First-principles data

Q: What does r2SCAN+rVV10 give for Sn₄AuAs₂ (space group P1̄, #2)?
A: The real part of the dielectric function at 633 nm is -11 and the optical dielectric constant (imaginary part, 633 nm) is 26.

Task: estimate the r2SCAN meta-GGA result for ErRh2Si2 (space group I4/mmm).
Answer: real part of the dielectric function at 633 nm -2.8 and optical dielectric constant (imaginary part, 633 nm) 18

Task: estimate the r2SCAN meta-GGA result for In₂PtPdBa (space group P4/nmm, #129).
Answer: real part of the dielectric function at 633 nm -8.8 and optical dielectric constant (imaginary part, 633 nm) 13

Q: What does r2SCAN meta-GGA give for AuAlSn (space group C2/m)?
A: The real part of the dielectric function at 633 nm is -21 and the optical dielectric constant (imaginary part, 633 nm) is 38.